DFT results

According to r2SCAN, SnAg3Pt4 (space group I4/mmm, No. 139) ((110) in-plane biaxial strain of -1.2%) has an out-of-plane strain ε⊥ for the (110) orientation of 1.417 %.
According to r2SCAN, TiMo2Al2 (space group P4/mbm) (-3.6% biaxial strain in the (110) plane) has an out-of-plane strain ε⊥ for the (110) orientation of 2.326 %.
According to r2SCAN, VHfSb (space group I4/mmm, No. 139) ((110) in-plane biaxial strain of +1%) has an out-of-plane strain ε⊥ for the (110) orientation of -0.398 %.
According to r2SCAN, AgNiTi4 (space group P4/mmm, No. 123) ((110) in-plane biaxial strain of -2%) has an out-of-plane strain ε⊥ for the (110) orientation of 2.282 %.
At the r2SCAN level, TaHfBa2O6 (space group P4/mmm, No. 123) ((110) in-plane biaxial strain of -1%) shows an out-of-plane strain ε⊥ for the (110) orientation of 0.643 %.
At the r2SCAN level, Ga6Ni2Co3Rh (space group I4/mmm, No. 139) ((110) in-plane biaxial strain of -3%) shows an out-of-plane strain ε⊥ for the (110) orientation of 4.279 %.
At the r2SCAN level, D022 Al3V ((110) in-plane biaxial strain of +1%) shows an out-of-plane strain ε⊥ for the (110) orientation of -0.229 %.
At the r2SCAN level, HfPdCu (space group I4mm) (-1% biaxial strain in the (110) plane) shows an out-of-plane strain ε⊥ for the (110) orientation of 0.598 %.
According to r2SCAN, Ba3Sc2Cu2O5S2 (space group I4/mmm) (+1% biaxial strain in the (110) plane) has an out-of-plane strain ε⊥ for the (110) orientation of -0.606 %.
According to PBEsol, Ni3Pt2Mo3Mn2 (space group P4/mmm, No. 123) ((110) in-plane biaxial strain of -1%) has an out-of-plane strain ε⊥ for the (110) orientation of 1.140 %.
According to r2SCAN, Pt6MnCr (space group P4/mmm, No. 123) ((110) in-plane biaxial strain of +2%) has an out-of-plane strain ε⊥ for the (110) orientation of -1.571 %.
According to r2SCAN, chalcopyrite CuAlS2 (space group I-42d) (-1% biaxial strain in the (110) plane) has an out-of-plane strain ε⊥ for the (110) orientation of 0.825 %.
According to HSE06, VTaCu6Te8 (space group P-4m2, No. 115) ((110) in-plane biaxial strain of +2%) has an out-of-plane strain ε⊥ for the (110) orientation of -0.999 %.
According to r2SCAN, TiNbV2N4 (space group P4/mmm) (-2% biaxial strain in the (110) plane) has an out-of-plane strain ε⊥ for the (110) orientation of 1.019 %.
According to HSE06, BiGaPt2Zr2 (space group I-42d, No. 122) ((110) in-plane biaxial strain of +2%) has an out-of-plane strain ε⊥ for the (110) orientation of -1.646 %.
At the r2SCAN level, BiIn (space group P4/nmm, No. 129) ((110) in-plane biaxial strain of +2.4%) shows an out-of-plane strain ε⊥ for the (110) orientation of -1.972 %.
According to r2SCAN, Al4CuNb5 (space group P4/mmm, No. 123) ((110) in-plane biaxial strain of -0.8%) has an out-of-plane strain ε⊥ for the (110) orientation of 1.260 %.
According to r2SCAN, Ti4CuAl (space group P4/mmm) (+1.5% biaxial strain in the (110) plane) has an out-of-plane strain ε⊥ for the (110) orientation of -1.649 %.
At the r2SCAN level, rutile MoO2 ((110) in-plane biaxial strain of -1.5%) shows an out-of-plane strain ε⊥ for the (110) orientation of 0.746 %.
At the r2SCAN level, CoTa2 (space group I4/mcm, No. 140) ((110) in-plane biaxial strain of +1%) shows an out-of-plane strain ε⊥ for the (110) orientation of -1.128 %.
According to r2SCAN, PbSiGe6 (space group I-4, No. 82) ((110) in-plane biaxial strain of -0.75%) has an out-of-plane strain ε⊥ for the (110) orientation of 0.358 %.
At the PBEsol level, Sc4TiCd5 (space group P4/mmm) (+0.5% biaxial strain in the (110) plane) shows an out-of-plane strain ε⊥ for the (110) orientation of -0.300 %.
According to HSE06, RbCl2 (space group I4/mmm, No. 139) ((110) in-plane biaxial strain of -1.5%) has an out-of-plane strain ε⊥ for the (110) orientation of 0.154 %.
According to r2SCAN, Ni4HfS4 (space group I-42m, No. 121) ((110) in-plane biaxial strain of +0.5%) has an out-of-plane strain ε⊥ for the (110) orientation of -0.609 %.